Calculated properties

According to GGA-PBEsol, Cs3MgCl5 (I4/mcm) has a shear modulus (Hill average) of 7.59 GPa, a Young's modulus (Hill average) of 19.12 GPa, an elastic constant C11 of 19.25 GPa, an elastic constant C12 of 8.09 GPa and an elastic constant C13 of 10.85 GPa.